Simulation summary

According to PBEsol, LaYAl$_2$O$_6$ in R32 (remark: doubtful: the cell and its end members may not have kept one structure) has an alloy formation enthalpy from the R$\bar{3}$c parent compounds YAlO$_3$ and LaAlO$_3$ of 15.75 meV/atom.